With r2SCAN+rVV10, we obtain for Ba5SrSb4 (C2/m) an elastic tensor component C11 of 37.3 GPa, an elastic tensor component C12 of 25.5 GPa, an elastic tensor component C13 of 9.4 GPa, an elastic tensor component C22 of 50.4 GPa, an elastic tensor component C23 of 18.5 GPa and an elastic tensor component C33 of 60.1 GPa.
Calculations on Cs2PBr5 (I4mm) with r2SCAN+rVV10 yield an elastic tensor component C11 of 19.7 GPa, an elastic tensor component C12 of 6.9 GPa, an elastic tensor component C13 of 10.8 GPa, an elastic tensor component C33 of 20.7 GPa, an elastic tensor component C44 of 10.2 GPa and an elastic tensor component C66 of 7.1 GPa.